Calculated properties

Task: estimate the DFT-r2SCAN result for interstitial B at the Σ7 (321)[-111] symmetric tilt grain boundary in CsCl-type RuAl (solute concentration per unit boundary area: 3.0 nm⁻²) (remark: the solute changed the boundary's structure).
Answer: shortest B–Ru interatomic distance 2.14 Å, shortest B–Al interatomic distance 2.18 Å, Bader partial charge on the B solute -0.91 e and expansion normal to the boundary relative to the clean boundary 0.19 Å

Task: estimate the DFT-r2SCAN result for B guest atoms at the symmetric (11-21)[1-100] tilt boundary of hcp Ru (interstitial, 2.39 solute atoms/nm²).
Answer: shortest B–Ru interatomic distance 1.96 Å, Bader partial charge on the B solute -0.07 e and expansion normal to the boundary relative to the clean boundary 0.15 Å